Computed values

rev-vdW-DF2 gives decomposition of surface-bound CH3CH2CH2C to CH3CH2CHC* and H* on Ru/Si-terminated CsCl-type RuSi (110) (remark: not checked against measurements) a reaction energy (each species adsorbed separately) of -0.09 eV.
rev-vdW-DF2 predicts that the reaction Mo(acac)3* + H* → Mo(acac)2* + Hacac* on Mo(110) (Hacac: acetylacetone (enol), acac: acetylacetonate) (remark: this method puts whole depositions too far uphill) has a reaction energy (each species adsorbed separately) of 0.12 eV.
optB88-vdW//rev-vdW-DF2 gives the reaction CCCCC* → CCC* + C2* on Ru(10-15) (remark: not checked against measurements) a reaction energy (each species adsorbed separately) of -0.87 eV.
optB88-vdW//rev-vdW-DF2 predicts that CH3CH* -> CH2CH* + H* on PtSi(011) with Si termination, in the b < a < c setting (remark: not checked against measurements) has a reaction energy (each species adsorbed separately) of -0.57 eV.
RPBE//rev-vdW-DF2 predicts that the bond-breaking step that turns adsorbed CH3CH(CH3)CH3 into adsorbed CH3C(CH3)CH3 plus hydrogen adatom on Hf/N-terminated HfN(100) (remark: not checked against measurements; the program warned about an electronic state) has a reaction energy (each species adsorbed separately) of 0.00 eV.
r2SCAN+rVV10//rev-vdW-DF2 gives the dissociation of adsorbed CH3CH(CH)NCHCH into adsorbed CH3C(CH)NCHCH and H on Ni/Si-terminated NiSi(010) (b < a < c setting) (remark: not checked against measurements) a reaction energy (each species adsorbed separately) of -0.27 eV.
rev-vdW-DF2 gives the bond-breaking step that turns adsorbed Ti(NH2)Cl3 into adsorbed Ti(NH2)Cl2 plus chlorine adatom on N/Ti-terminated TiN(100) (remark: this method puts whole depositions too far uphill) a reaction energy (each species adsorbed separately) of 1.05 eV.
r2SCAN+rVV10//rev-vdW-DF2 gives Si2H6(ads) → SiH3SiH2(ads) + H(ads) on Rh(111) at a Si precoverage of 9.9 nm⁻² (surface cell area 1.01 nm²) (remark: not checked against measurements; the slab's lower magnetic state isn't used) a reaction energy (each species adsorbed separately) of -1.42 eV.